Relaxed structures from a DFT study of these cases:
- C on O's site with added H near the interface of amorphous SiO2 on amorphous InGaZnO4 (model 2)
- C on O's site near the interface of amorphous SiO2 on amorphous InGaZnO4 (model 2)

They can include metastable forms and reference structures, such as a clean host or a free molecule. Learned potentials proposed many of the starting structures, and made any amorphous part.

A periodic cell (CGa20HIn20O149Si35Zn20, charge +1), relaxed in r2SCAN:
246
Lattice="11 0 0 0 11 0 0 0 26.7144" pbc="T T T"
In 8.369 5.872 0.121
Zn 8.95 1.166 0.203
O 6.919 1.51 0.186
Zn 10.655 3.522 0.623
O 7.145 4.028 0.598
O 6.591 6.965 0.682
O 6.709 9.528 0.873
O 9.672 10.531 0.945
Zn 5.811 0.216 0.958
Ga 2.475 10.507 1.025
Zn 2.633 7.586 1.175
O 9.652 7.773 1.211
Zn 2.296 2.543 1.723
O 3.884 6.256 1.691
O 4.145 0.024 1.77
O 9.47 2.397 1.784
O 1.421 9.15 1.785
O 0.956 4.047 2.037
O 1.537 0.829 2.075
O 9.026 5.339 2.097
In 8.419 9.226 2.198
Zn 10.641 6.568 2.333
Zn 10.473 0.715 2.405
In 7.831 3.442 2.582
In 5.664 6.662 2.556
O 1.413 6.812 2.936
O 3.458 3.3 3.003
In 2.764 5.231 3.17
O 6.529 2.006 3.367
O 7.408 7.649 3.402
Ga 4.489 10.255 3.441
O 8.894 10.796 3.51
O 6.688 5.081 3.635
Ga 1.611 8.55 3.615
O 3.506 8.726 3.711
In 0.013 3.572 3.83
Ga 8.43 5.992 3.826
O 6.286 10.191 3.754
Zn 1.851 0.702 4.077
Zn 4.747 2.371 4.054
O 0.164 1.59 4.239
Ga 7.321 0.653 4.375
O 9.087 4.059 4.381
O 4.361 6.23 4.438
O 9.995 6.769 4.406
O 3.737 0.6 4.486
O 0.868 9.957 4.601
Zn 10.053 0.115 5.145
O 1.509 4.619 5.07
Zn 6.814 8.674 5.066
Ga 5.675 5.149 5.316
Ga 3.682 7.668 5.5
O 8.564 1.332 5.614
O 1.777 7.746 5.555
O 4.51 3.635 5.657
O 4.966 8.984 5.992
Ga 2.698 3.615 6.142
In 0.159 6.35 6.096
O 6.628 6.758 6.07
O 8.212 9.586 6.069
O 6.052 0.963 6.215
In 8.956 3.249 6.39
O 6.96 4.238 6.4
Ga 1.063 9.444 6.447
In 4.211 0.032 6.514
O 2.532 1.786 6.603
O 10.991 10.951 6.927
O 10.943 2.991 7.073
O 9.479 5.309 7.056
O 4.013 6.623 7.132
Zn 7.739 0.368 7.226
Zn 6.001 2.709 7.213
Ga 7.69 5.804 7.273
O 2.64 9.812 7.329
O 10.792 8.308 7.385
Ga 0.851 1.448 7.493
Zn 5.599 7.753 7.492
Ga 9.001 8.845 7.509
O 2.604 4.142 7.937
O 7.841 2.263 8.034
O 1.087 6.207 8.111
O 8.146 7.43 8.343
Zn 0.487 4.267 8.438
Ga 2.957 5.961 8.448
O 4.402 0.51 8.65
Zn 3.339 2.32 8.597
O 8.37 10.13 8.737
O 5.208 3.01 9.034
O 6.992 5.377 9.014
O 5.415 8.671 9.104
O 1.607 1.681 9.201
Ga 0.606 7.755 9.185
In 3.521 9.594 9.214
O 9.943 1.442 9.706
Ga 8.489 2.52 9.694
O 2.645 7.569 9.708
Ga 8.618 6.181 9.788
O 0.65 9.503 9.934
Zn 9.971 10.546 9.895
O 9.166 4.311 9.985
Ga 5.666 4.562 9.954
O 3.894 5.327 10.105
O 10.244 7.084 10.213
In 7.155 8.947 10.176
C 10.596 4.154 10.324
H 0.017 5.17 10.398
In 5.244 1.22 10.487
Ga 0.431 2.303 10.524
O 7.395 2.002 11.096
O 3.485 10.586 11.085
O 7.869 7.142 11.211
Ga 3.6 7.022 11.333
O 8.894 9.724 11.422
O 6.18 10.489 11.35
Ga 3.281 4.006 11.517
O 4.368 2.615 11.693
O 6.141 4.735 11.738
In 1.521 10.195 11.735
O 1.608 3.367 11.842
O 0.404 0.965 11.876
O 5.259 7.694 11.894
In 9.669 7.915 12.249
In 7.816 0.312 12.416
Zn 10.872 4.576 12.353
O 2.725 8.357 12.441
O 3.138 5.583 12.526
In 4.584 9.575 12.617
Zn 6.895 3.269 12.711
In 6.732 6.383 12.847
O 10.903 6.385 12.928
O 0.366 9.176 13.399
In 1.183 2.046 13.497
Zn 1.397 7.351 13.482
O 6.466 1.628 13.57
O 2.08 0.122 13.838
O 10.449 3.227 13.797
O 8.113 4.428 13.815
O 8.259 7.446 13.901
O 8.481 10.749 14.205
O 5.357 10.386 14.276
In 3.478 5.313 14.511
O 5.364 6.34 14.543
O 2.436 3.397 14.64
Si 1.027 10.133 14.58
Si 5.666 0.875 14.771
Si 9.247 3.765 14.791
O 4.263 1.632 15.136
O 10.893 0.07 15.231
O 2.181 6.744 15.24
Si 8.285 7.796 15.496
Si 9.378 10.497 15.477
O 8.56 2.571 15.653
O 1.704 9.253 15.745
Si 3.343 2.716 15.813
Si 5.445 7.362 15.844
O 4.17 8.344 15.801
O 6.761 8.261 15.849
O 9.43 8.896 15.777
O 10.016 4.69 15.923
O 6.467 1.033 16.175
O 4.236 4.095 16.195
Si 2.63 8.018 16.175
O 8.497 6.598 16.545
Si 7.913 1.517 16.699
O 8.86 0.222 16.815
O 2.443 2.199 17.016
O 5.266 6.358 17.11
Si 9.503 5.532 17.216
Si 4.914 4.846 17.524
O 2.53 7.71 17.73
O 6.195 4.031 17.946
O 10.611 6.29 18.134
O 0.489 0.884 18.239
O 7.837 2.111 18.196
O 8.716 4.599 18.265
Si 1.783 1.867 18.456
O 3.762 4.796 18.628
Si 7.551 3.599 18.724
O 1.299 3.233 19.165
O 2.909 1.106 19.349
Si 2.596 7.971 19.325
O 9.89 9.788 19.251
Si 10.77 0.143 19.502
O 3.067 9.473 19.642
Si 10.865 6.6 19.726
O 1.142 7.578 19.881
O 3.663 7 20.029
Si 3.818 5.407 20.144
O 9.822 1.19 20.308
O 7.367 3.658 20.315
O 9.675 7.458 20.434
Si 2.606 10.852 20.35
O 0.112 5.177 20.485
O 1.006 10.784 20.508
Si 1.216 3.989 20.601
Si 9.285 9.026 20.593
O 5.267 5.158 20.736
O 7.687 9.095 20.924
O 2.64 4.683 20.957
Si 6.439 4.334 21.458
O 0.958 2.853 21.725
O 3.289 0.091 21.78
Si 9.342 0.634 21.764
O 9.832 10.038 21.799
O 7.723 0.575 21.864
O 5.572 9.955 22.194
Si 7.172 10.054 22.16
O 5.737 3.15 22.298
O 7.241 5.384 22.345
O 9.988 1.567 22.906
Si 4.35 10.709 22.933
Si 0.425 2.286 23.141
O 8.698 7.403 23.338
O 9.554 4.994 23.419
Si 8.189 5.871 23.556
O 7.763 9.75 23.644
O 4.941 1.029 23.662
Si 5.255 2.607 23.718
O 1.32 1.23 24.007
O 3.669 9.784 24.067
O 3.867 3.322 24.218
O 0.444 3.503 24.188
O 0.875 6.019 24.269
Si 8.776 8.68 24.335
Si 10.723 4.898 24.502
O 6.411 2.942 24.811
O 3.194 7.284 24.778
O 10.228 9.16 24.778
O 7.519 5.67 24.981
Si 3.902 8.68 25.227
Si 1.998 6.365 25.377
O 5.506 8.461 25.361
Si 1.11 1.276 25.63
Si 3.375 3.512 25.743
O 8.064 8.252 25.756
O 2.659 4.945 25.933
O 10.188 4.913 26.055
O 10.694 1.855 26.164
O 1.414 10.804 26.22
O 2.295 2.345 26.267
Si 6.296 2.979 26.43
Si 6.63 8.315 26.49
O 1.255 7.172 26.566
O 4.672 3.189 26.71
In 10.928 9.026 26.711
O 3.421 9.106 26.71

A periodic cell (CGa20HIn20O149Si35Zn20, charge +2, net moment 1 μB), relaxed in r2SCAN:
246
Lattice="11 0 0 0 11 0 0 0 26.7144" pbc="T T T"
O 4.671 3.193 0
In 8.372 5.876 0.106
Zn 8.954 1.169 0.194
O 6.925 1.517 0.193
Zn 10.668 3.522 0.601
O 7.147 4.032 0.595
O 6.588 6.96 0.674
Zn 5.801 0.206 0.91
O 6.699 9.519 0.862
O 9.672 10.527 0.928
Ga 2.479 10.502 1.011
Zn 2.643 7.587 1.15
O 9.656 7.768 1.194
Zn 2.312 2.537 1.708
O 3.873 6.252 1.693
O 4.148 0.024 1.758
O 9.496 2.404 1.801
O 1.432 9.142 1.778
O 0.972 4.052 2.021
O 1.541 0.824 2.072
O 9.028 5.343 2.095
In 8.418 9.214 2.166
Zn 10.645 6.567 2.312
Zn 10.488 0.698 2.381
In 5.661 6.651 2.542
In 7.837 3.446 2.563
O 3.429 3.281 3.046
O 1.397 6.805 2.964
In 2.752 5.224 3.158
O 6.543 2.014 3.368
O 7.397 7.648 3.391
Ga 4.494 10.251 3.423
O 8.909 10.774 3.491
O 6.692 5.077 3.634
Ga 1.618 8.551 3.597
O 3.511 8.722 3.717
In 0.001 3.544 3.783
Ga 8.425 6 3.812
O 6.287 10.189 3.756
Zn 1.861 0.699 4.065
Zn 4.76 2.36 4.052
Ga 7.351 0.64 4.32
O 0.171 1.577 4.252
O 9.095 4.059 4.379
O 4.362 6.215 4.441
O 9.967 6.792 4.417
O 3.745 0.59 4.48
O 0.877 9.944 4.601
Zn 6.817 8.666 5.05
Zn 10.064 0.091 5.129
O 1.482 4.605 5.083
Ga 5.688 5.141 5.313
Ga 3.689 7.657 5.49
O 8.557 1.296 5.599
O 1.784 7.735 5.576
O 4.529 3.628 5.667
O 4.973 8.97 5.994
Ga 2.715 3.611 6.112
In 0.164 6.349 6.057
O 6.647 6.735 6.084
O 8.209 9.565 6.07
O 6.039 0.967 6.243
In 8.94 3.215 6.353
O 6.972 4.225 6.414
Ga 1.069 9.418 6.443
In 4.215 0.021 6.503
O 2.538 1.785 6.587
O 10.985 10.914 6.929
O 10.896 2.912 7.09
O 9.522 5.266 7.089
O 4.018 6.62 7.14
Zn 7.715 0.336 7.198
Zn 5.996 2.7 7.227
Ga 7.721 5.777 7.278
O 2.635 9.825 7.333
O 10.796 8.283 7.403
Ga 0.874 1.404 7.456
Zn 5.614 7.746 7.479
Ga 9.004 8.827 7.504
O 2.596 4.135 7.92
O 7.852 2.242 8.03
O 1.081 6.182 8.142
Zn 0.472 4.293 8.255
O 8.151 7.404 8.338
Ga 2.96 5.955 8.447
Zn 3.342 2.32 8.575
O 4.394 0.519 8.652
O 8.363 10.11 8.733
O 5.209 3.018 9.058
O 7.085 5.293 9.057
O 5.417 8.649 9.101
O 1.603 1.673 9.175
Ga 0.598 7.744 9.199
In 3.536 9.591 9.202
Ga 8.45 2.463 9.7
O 2.633 7.574 9.713
O 9.91 1.416 9.806
Ga 8.619 6.219 9.806
Zn 9.951 10.514 9.887
Ga 5.679 4.564 9.973
O 0.618 9.483 9.96
O 9.248 4.264 10.088
O 3.897 5.334 10.107
C 10.608 4.136 10.203
O 10.248 7.058 10.246
In 7.134 8.972 10.184
In 5.189 1.231 10.507
Ga 0.449 2.261 10.494
H 0.026 5.107 10.51
O 7.348 2.034 11.111
O 3.487 10.572 11.077
O 7.854 7.159 11.218
Ga 3.588 7.042 11.335
O 8.862 9.742 11.431
O 6.157 10.509 11.351
Ga 3.233 4.045 11.503
O 4.167 2.558 11.678
In 1.533 10.177 11.734
O 6.091 4.72 11.777
O 0.489 0.982 11.874
O 1.503 3.467 11.855
O 5.247 7.705 11.895
In 9.652 7.958 12.264
In 7.773 0.329 12.428
O 3.099 5.604 12.531
O 2.728 8.373 12.453
Zn 0.109 4.668 12.615
In 4.576 9.587 12.635
Zn 6.937 3.293 12.754
In 6.717 6.401 12.847
O 10.928 6.459 12.936
O 0.36 9.198 13.402
In 1.222 2.023 13.512
Zn 1.42 7.413 13.543
O 6.419 1.657 13.566
O 2.11 0.103 13.847
O 10.477 3.233 13.805
O 8.147 4.442 13.817
O 8.258 7.46 13.892
O 8.514 10.812 14.192
O 5.383 10.396 14.278
In 3.507 5.324 14.514
O 5.374 6.357 14.544
O 2.453 3.401 14.617
Si 1.038 10.139 14.593
Si 5.655 0.89 14.787
Si 9.263 3.768 14.807
O 10.916 0.097 15.233
O 4.245 1.62 15.169
O 2.197 6.739 15.256
Si 8.296 7.816 15.489
Si 9.393 10.527 15.47
O 8.571 2.57 15.645
O 9.441 8.922 15.74
O 1.699 9.235 15.745
Si 3.335 2.727 15.825
O 4.176 8.349 15.809
O 6.772 8.274 15.846
O 10.034 4.697 15.927
Si 5.458 7.373 15.856
O 6.475 1.051 16.174
O 4.231 4.105 16.196
Si 2.64 8.016 16.198
O 8.525 6.617 16.526
Si 7.921 1.525 16.706
O 8.866 0.229 16.812
O 2.404 2.228 17.007
O 5.287 6.356 17.107
Si 9.512 5.546 17.221
Si 4.911 4.851 17.535
O 2.542 7.711 17.748
O 6.177 4.013 17.954
O 10.618 6.293 18.141
O 0.471 0.896 18.237
O 7.853 2.124 18.196
O 8.694 4.62 18.246
Si 1.762 1.88 18.457
O 3.747 4.823 18.623
Si 7.548 3.607 18.728
O 1.284 3.245 19.167
O 9.883 9.795 19.249
O 2.897 1.117 19.334
Si 2.598 7.98 19.347
Si 10.76 0.151 19.505
O 3.066 9.486 19.646
Si 10.864 6.609 19.738
O 1.14 7.588 19.889
O 3.663 7.01 20.052
Si 3.812 5.414 20.15
O 9.812 1.197 20.312
O 7.375 3.665 20.317
Si 2.6 10.868 20.347
O 9.668 7.465 20.431
O 0.106 5.186 20.496
O 1.001 10.797 20.505
Si 1.208 3.996 20.607
Si 9.276 9.033 20.591
O 5.265 5.148 20.721
O 7.678 9.101 20.917
O 2.635 4.685 20.959
Si 6.436 4.335 21.456
O 0.951 2.857 21.727
O 3.283 0.113 21.775
Si 9.333 0.638 21.768
O 9.824 10.042 21.798
O 7.715 0.579 21.868
O 5.561 9.961 22.183
Si 7.161 10.057 22.154
O 5.739 3.15 22.296
O 7.231 5.392 22.34
O 9.983 1.566 22.911
Si 4.343 10.716 22.925
Si 0.42 2.286 23.14
O 8.7 7.401 23.333
O 9.545 4.988 23.415
Si 8.183 5.871 23.549
O 7.748 9.745 23.639
O 4.938 1.028 23.665
Si 5.256 2.606 23.714
O 1.32 1.23 24.004
O 3.662 9.787 24.057
O 3.868 3.323 24.217
O 0.44 3.5 24.192
O 0.868 6.018 24.261
Si 8.769 8.682 24.323
Si 10.716 4.897 24.493
O 6.41 2.941 24.811
O 3.187 7.282 24.77
O 10.22 9.169 24.764
O 7.512 5.671 24.975
Si 3.899 8.678 25.209
O 5.502 8.454 25.346
Si 1.993 6.362 25.366
Si 1.111 1.275 25.624
Si 3.376 3.513 25.738
O 8.064 8.249 25.751
O 2.654 4.944 25.93
O 10.187 4.916 26.051
O 10.698 1.852 26.168
O 1.411 10.8 26.216
O 2.299 2.341 26.268
Si 6.296 2.983 26.427
Si 6.625 8.307 26.474
O 1.253 7.169 26.561
In 10.929 9.023 26.685
O 3.426 9.105 26.698

A periodic cell (CGa20HIn20O149Si35Zn20, charge +3), relaxed in r2SCAN:
246
Lattice="11 0 0 0 11 0 0 0 26.7144" pbc="T T T"
In 8.354 5.822 0.032
O 3.463 9.126 0.047
Zn 8.95 1.17 0.183
O 6.927 1.477 0.187
O 7.173 3.997 0.545
Zn 10.667 3.519 0.593
O 6.642 6.938 0.691
Zn 5.794 0.149 0.871
O 6.748 9.497 0.879
O 9.7 10.545 0.916
Ga 2.497 10.541 1.052
Zn 2.655 7.628 1.182
O 9.733 7.794 1.204
Zn 2.305 2.615 1.684
O 3.922 6.325 1.716
O 4.167 0.076 1.788
O 9.49 2.414 1.793
O 1.442 9.192 1.813
O 0.95 4.129 2.011
O 1.553 0.891 2.1
O 9.023 5.379 2.064
Zn 10.733 6.532 2.226
In 8.5 9.211 2.153
Zn 10.521 0.739 2.354
In 7.862 3.519 2.539
In 5.711 6.729 2.562
O 3.442 3.367 2.997
O 1.445 6.856 2.993
In 2.819 5.304 3.192
O 6.56 2.103 3.367
O 7.437 7.732 3.428
Ga 4.494 10.379 3.486
O 8.961 10.816 3.464
Ga 1.592 8.623 3.625
O 6.731 5.155 3.675
In 0.029 3.616 3.788
Ga 8.474 6.071 3.784
O 3.491 8.866 3.79
O 6.282 10.284 3.832
Zn 4.777 2.49 4.013
Zn 1.842 0.797 4.093
Ga 7.44 0.699 4.167
O 0.149 1.662 4.3
O 9.108 4.095 4.372
O 4.433 6.352 4.442
O 10.038 6.823 4.363
O 3.743 0.75 4.501
O 0.82 10.04 4.611
O 1.522 4.652 5.119
Zn 6.838 8.771 5.102
Zn 10.046 0.186 5.167
Ga 5.711 5.248 5.341
Ga 3.708 7.815 5.471
O 8.459 1.34 5.597
O 1.774 7.849 5.574
O 4.538 3.718 5.653
In 0.265 6.376 5.974
O 4.993 9.097 6.098
O 8.292 9.613 6.084
Ga 2.746 3.686 6.215
O 6.702 6.855 6.173
In 8.89 3.26 6.328
Ga 1.023 9.547 6.436
O 6.966 4.346 6.49
In 4.083 0.334 6.569
O 5.963 1.087 6.572
O 2.443 1.884 6.646
O 9.536 5.373 6.949
O 10.954 0.06 7.001
O 3.971 6.696 7.045
Zn 7.693 0.429 7.226
O 2.613 9.977 7.219
Zn 5.98 2.859 7.277
O 10.778 3.003 7.279
Ga 7.813 5.92 7.323
Zn 5.563 7.775 7.481
O 10.874 8.45 7.519
Ga 9.076 8.941 7.545
Ga 0.841 1.554 7.57
O 2.719 4.239 7.98
O 0.941 6.182 8.104
O 7.978 2.35 8.157
Zn 10.876 4.59 8.313
Ga 2.861 6.059 8.339
O 8.383 7.489 8.502
O 8.402 10.262 8.721
O 4.169 0.556 8.834
In 3.584 9.547 8.962
O 5.175 3.154 9.117
O 7.365 5.313 9.07
Zn 3.077 2.74 9.167
Ga 0.669 7.93 9.234
O 5.404 8.435 9.258
O 1.335 1.759 9.422
O 2.546 7.667 9.391
Ga 5.816 4.776 9.74
Ga 8.577 2.888 9.778
Zn 10.009 10.767 9.792
O 9.659 4.451 9.905
O 4.226 5.815 9.887
Ga 8.963 6.232 9.918
O 0.7 9.795 9.974
In 5.478 1.343 10.249
In 7.248 8.979 10.19
O 10.55 7.195 10.523
O 9.761 1.623 10.597
H 1.021 5.146 10.622
Ga 0.403 2.536 10.892
Ga 4.113 7.503 10.886
O 7.235 2.429 11.055
O 2.94 3.432 11.051
O 3.457 9.28 11.09
O 6.413 10.699 11.163
O 8.068 7.166 11.261
O 8.963 9.908 11.288
C 0.711 4.464 11.432
In 1.925 10.75 11.359
Ga 3.938 4.829 11.623
O 5.904 4.931 11.611
O 3.937 0.82 11.703
O 5.592 7.977 11.974
In 8.072 0.746 12.177
O 1.115 1.498 12.293
O 3.194 6.402 12.343
In 9.659 8.271 12.271
In 4.861 9.952 12.515
O 0.648 4.95 12.579
Zn 6.546 3.45 12.847
In 3.089 2.252 12.872
In 6.9 6.503 12.887
Zn 1.425 6.751 13.171
O 4.321 3.907 13.295
O 0.443 8.43 13.387
O 2.339 10.264 13.386
O 6.413 1.649 13.509
O 7.895 4.689 13.648
O 9.732 2.808 13.802
O 8.429 7.643 13.947
O 8.585 10.751 13.851
Zn 0.334 1.942 14.136
Si 1.159 9.666 14.273
O 5.419 10.358 14.365
In 3.768 5.442 14.482
O 5.563 6.459 14.527
O 0.077 10.877 14.634
O 2.054 2.797 14.673
Si 8.89 3.866 14.688
Si 5.728 0.862 14.779
O 4.274 1.633 15.069
O 2.206 6.603 15.097
Si 9.484 10.708 15.15
Si 8.344 8.019 15.549
O 7.845 3.073 15.657
O 1.637 9.078 15.69
Si 3.192 2.571 15.83
O 9.843 4.703 15.755
O 4.147 8.226 15.824
O 9.335 9.258 15.838
Si 5.508 7.365 15.902
O 6.79 8.308 15.96
Si 2.594 7.861 16.126
O 6.578 0.89 16.152
O 9.244 0.887 16.214
O 3.962 4.04 16.163
O 8.725 6.83 16.527
Si 7.898 1.731 16.56
O 5.275 6.192 17.019
O 2.516 2.014 17.132
Si 9.45 5.534 17.131
Si 4.779 4.721 17.489
O 2.465 7.522 17.669
O 5.986 3.784 17.906
O 7.926 2.121 18.119
O 8.431 4.713 18.064
O 10.616 6.06 18.123
O 0.474 0.787 18.267
Si 1.762 1.764 18.542
Si 7.441 3.58 18.631
O 3.661 4.78 18.613
O 1.268 3.162 19.172
O 9.796 9.732 19.224
Si 2.528 7.874 19.262
Si 10.732 0.042 19.519
O 2.86 1.032 19.473
O 2.989 9.392 19.514
Si 10.816 6.486 19.703
O 1.073 7.493 19.815
O 3.601 6.955 20.02
Si 3.771 5.364 20.14
O 7.332 3.654 20.223
O 9.82 1.115 20.329
O 9.611 7.369 20.357
Si 2.549 10.704 20.361
O 0.076 5.097 20.515
O 0.951 10.616 20.51
Si 1.192 3.918 20.614
Si 9.225 8.937 20.57
O 5.24 5.13 20.685
O 7.636 9.01 20.933
O 2.615 4.619 20.966
Si 6.436 4.331 21.399
O 0.941 2.772 21.726
Si 9.327 0.548 21.776
O 9.79 9.939 21.782
O 3.219 10.87 21.798
O 7.707 0.503 21.863
O 7.278 5.383 22.248
O 5.555 9.884 22.227
Si 7.151 9.986 22.168
O 5.76 3.16 22.275
O 9.986 1.468 22.926
Si 4.328 10.648 22.939
Si 0.407 2.224 23.145
O 8.731 7.378 23.312
O 9.568 4.976 23.388
Si 8.197 5.849 23.49
O 4.887 1.029 23.567
Si 5.252 2.59 23.673
O 7.751 9.702 23.658
O 1.328 1.197 24.022
O 3.686 9.795 24.147
O 3.882 3.326 24.207
O 0.426 3.463 24.174
O 0.896 5.99 24.291
Si 8.796 8.648 24.315
Si 10.731 4.874 24.474
O 6.41 2.868 24.785
O 3.198 7.284 24.835
O 10.242 9.153 24.756
O 7.49 5.634 24.9
Si 3.923 8.672 25.273
Si 2.008 6.345 25.407
O 5.525 8.433 25.391
Si 1.127 1.27 25.637
Si 3.399 3.504 25.731
O 8.102 8.191 25.75
O 2.679 4.93 25.961
O 10.182 4.898 26.029
O 10.714 1.847 26.184
O 2.313 2.341 26.271
O 1.432 10.803 26.252
Si 6.305 2.937 26.399
Si 6.672 8.283 26.489
O 1.264 7.152 26.608
O 4.691 3.17 26.704
In 10.961 9.039 26.671

A periodic cell (CGa20HIn20O149Si35Zn20, charge +2, net moment 1 μB), relaxed in r2SCAN:
246
Lattice="11 0 0 0 11 0 0 0 26.7144" pbc="T T T"
In 8.36 5.832 0.045
O 3.456 9.118 0.041
Zn 8.946 1.159 0.183
O 6.92 1.474 0.163
O 7.167 3.999 0.538
Zn 10.65 3.514 0.609
O 6.638 6.946 0.689
Zn 5.799 0.162 0.891
O 6.751 9.506 0.873
O 9.702 10.536 0.915
Ga 2.494 10.54 1.053
Zn 2.647 7.617 1.188
O 9.722 7.777 1.192
Zn 2.284 2.615 1.7
O 3.928 6.317 1.704
O 4.164 0.069 1.782
O 9.457 2.396 1.764
O 1.428 9.192 1.8
O 0.925 4.113 2.026
O 1.554 0.886 2.097
O 9.012 5.369 2.058
Zn 10.721 6.526 2.244
In 8.498 9.204 2.157
Zn 10.512 0.747 2.366
In 7.854 3.513 2.538
In 5.708 6.729 2.566
O 3.455 3.375 2.971
O 1.457 6.86 2.955
In 2.827 5.308 3.198
O 6.548 2.089 3.343
O 7.443 7.725 3.427
Ga 4.493 10.374 3.486
O 8.951 10.816 3.455
Ga 1.587 8.621 3.618
O 6.724 5.153 3.679
In 0.044 3.629 3.842
Ga 8.469 6.057 3.788
O 3.486 8.863 3.765
O 6.284 10.275 3.812
Zn 4.772 2.491 4.009
Zn 1.835 0.796 4.105
Ga 7.429 0.695 4.164
O 0.126 1.649 4.265
O 10.054 6.799 4.333
O 9.096 4.094 4.359
O 4.434 6.359 4.429
O 3.745 0.748 4.492
O 0.813 10.041 4.596
O 1.544 4.67 5.104
Zn 6.841 8.769 5.109
Zn 10.021 0.173 5.17
Ga 5.7 5.264 5.355
O 1.772 7.849 5.543
Ga 3.703 7.82 5.463
O 8.443 1.349 5.588
O 4.537 3.72 5.637
In 0.256 6.396 5.986
O 4.996 9.1 6.066
O 8.317 9.614 6.062
Ga 2.748 3.685 6.211
O 6.686 6.873 6.187
In 8.863 3.277 6.322
Ga 1.021 9.555 6.426
O 6.952 4.361 6.502
In 4.079 0.33 6.569
O 5.959 1.087 6.579
O 2.421 1.876 6.59
O 9.521 5.398 6.94
O 10.951 0.066 6.987
O 3.971 6.684 7.022
Zn 7.696 0.45 7.24
O 10.8 3.048 7.157
O 2.626 9.951 7.191
Zn 5.965 2.864 7.277
Ga 7.803 5.945 7.336
Ga 0.818 1.584 7.532
Zn 5.522 7.808 7.494
O 10.876 8.438 7.493
Ga 9.079 8.953 7.544
O 2.739 4.224 7.974
O 0.947 6.167 8.091
O 8.003 2.359 8.151
Zn 10.872 4.575 8.293
Ga 2.87 6.049 8.332
O 8.379 7.51 8.516
O 8.415 10.279 8.713
O 4.102 0.614 8.839
In 3.496 9.603 9.015
O 5.195 3.157 9.111
O 7.389 5.317 9.08
Zn 3.085 2.703 9.155
Ga 0.676 7.916 9.221
O 5.354 8.469 9.273
O 1.28 1.834 9.368
O 2.55 7.661 9.376
Ga 5.836 4.771 9.739
Ga 8.574 2.888 9.787
Zn 10.029 10.769 9.793
O 9.68 4.438 9.891
O 4.24 5.813 9.875
Ga 8.984 6.227 9.924
O 0.736 9.801 9.94
In 7.253 8.972 10.184
In 5.469 1.342 10.256
O 10.568 7.191 10.522
O 9.755 1.62 10.613
H 1.028 5.142 10.632
Ga 4.162 7.51 10.847
Ga 0.397 2.542 10.886
O 2.952 3.419 11.038
O 7.236 2.441 11.066
O 3.438 9.245 11.146
O 6.424 10.699 11.161
O 8.093 7.149 11.276
O 8.981 9.906 11.287
C 0.715 4.462 11.445
In 1.897 10.7 11.435
Ga 3.946 4.821 11.607
O 5.91 4.937 11.612
O 3.938 0.793 11.718
O 5.623 7.975 11.969
In 8.088 0.743 12.171
O 1.11 1.499 12.293
In 9.669 8.268 12.278
O 3.215 6.387 12.355
In 4.886 9.943 12.52
O 0.654 4.955 12.59
Zn 6.54 3.443 12.843
In 3.093 2.247 12.856
In 6.911 6.497 12.892
Zn 1.442 6.77 13.146
O 4.339 3.889 13.289
O 0.456 8.443 13.409
O 6.429 1.645 13.529
O 2.347 10.284 13.46
O 7.89 4.682 13.667
O 9.737 2.809 13.832
O 8.591 10.757 13.863
O 8.432 7.642 13.969
Zn 0.344 1.942 14.131
Si 1.159 9.667 14.32
In 3.768 5.45 14.443
O 5.425 10.352 14.381
O 5.565 6.466 14.538
O 2.066 2.8 14.67
Si 8.887 3.865 14.704
O 0.078 10.881 14.673
Si 5.737 0.856 14.789
O 4.289 1.631 15.095
O 2.211 6.603 15.104
Si 9.48 10.713 15.166
Si 8.341 8.025 15.564
O 7.846 3.078 15.684
O 1.623 9.068 15.738
Si 3.204 2.58 15.824
O 9.836 4.711 15.772
Si 5.506 7.368 15.912
O 4.145 8.23 15.851
O 9.327 9.267 15.861
O 6.788 8.312 15.981
Si 2.593 7.848 16.139
O 6.581 0.884 16.171
O 9.242 0.887 16.239
O 3.968 4.052 16.16
Si 7.895 1.73 16.575
O 8.727 6.846 16.557
O 5.29 6.199 17.038
O 2.52 2.034 17.132
Si 9.444 5.541 17.142
Si 4.779 4.727 17.484
O 2.469 7.498 17.684
O 5.979 3.786 17.921
O 7.921 2.123 18.137
O 8.426 4.721 18.08
O 10.617 6.055 18.137
O 0.482 0.788 18.264
Si 1.767 1.77 18.535
Si 7.436 3.584 18.637
O 3.662 4.789 18.613
O 1.268 3.161 19.175
O 9.803 9.731 19.224
Si 2.529 7.869 19.268
Si 10.738 0.043 19.514
O 2.864 1.032 19.468
O 2.992 9.389 19.513
Si 10.819 6.486 19.712
O 1.072 7.499 19.827
O 3.596 6.955 20.042
Si 3.774 5.364 20.14
O 7.334 3.656 20.233
O 9.825 1.115 20.324
O 9.614 7.369 20.364
Si 2.554 10.704 20.355
O 0.087 5.099 20.527
O 0.956 10.617 20.508
Si 1.198 3.915 20.617
Si 9.23 8.938 20.57
O 5.245 5.137 20.686
O 7.64 9.013 20.93
O 2.624 4.609 20.969
Si 6.434 4.332 21.403
O 0.946 2.766 21.725
Si 9.331 0.55 21.771
O 9.794 9.942 21.78
O 3.225 10.871 21.792
O 7.71 0.506 21.854
O 5.559 9.886 22.224
Si 7.155 9.989 22.166
O 5.748 3.16 22.268
O 7.272 5.381 22.262
O 9.985 1.471 22.921
Si 4.33 10.647 22.937
Si 0.409 2.224 23.145
O 8.725 7.382 23.309
O 9.568 4.98 23.389
Si 8.197 5.851 23.498
O 4.89 1.028 23.563
Si 5.245 2.592 23.671
O 7.759 9.709 23.652
O 1.328 1.196 24.019
O 3.686 9.792 24.14
O 3.873 3.321 24.201
O 0.426 3.465 24.167
O 0.897 5.988 24.283
Si 8.797 8.651 24.317
Si 10.731 4.874 24.477
O 6.407 2.88 24.774
O 3.202 7.282 24.82
O 10.245 9.147 24.755
O 7.497 5.641 24.909
Si 3.921 8.67 25.272
Si 2.01 6.347 25.398
O 5.524 8.437 25.386
Si 1.126 1.269 25.638
Si 3.393 3.502 25.73
O 8.097 8.199 25.744
O 2.68 4.932 25.95
O 10.184 4.894 26.029
O 10.71 1.845 26.172
O 1.437 10.803 26.244
O 2.307 2.344 26.265
Si 6.304 2.939 26.391
Si 6.668 8.29 26.489
O 1.266 7.156 26.592
O 4.689 3.167 26.692
In 10.963 9.035 26.679
